First-principles data

We ran MACE-MPA-0 (machine-learned potential) on CsKAgSb (P2₁/m, monoclinic) and found that its G_VRH is 5.90 GPa, its Hill-averaged Young's modulus is 15.64 GPa, its νH is 0.324, its longitudinal wave speed cL in a polycrystal is 2.309 km/s, its polycrystalline transverse sound velocity is 1.177 km/s and its Debye temperature from elastic constants is 115.7 K.